Calculated properties

At the CCSD(T) with measured sublimation enthalpies level, the reaction Ru(MeCp)2(g) + 24 O3(g) → Ru(s) + 12 CO2(g) + 7 H2(g) + 24 O2(g) shows an enthalpy change of the reaction at 298 K of -86.25 eV.